According to optB86b-vdW, Co2 Rh7 (P-31m) (remark: not the ground state) has a DOS near E_F (about ±0.2 eV) of 1.546 states/eV per atom, an electron spin polarization in an energy window around E_F of 6.58 % and a maximum local spin moment of 1.623 μB.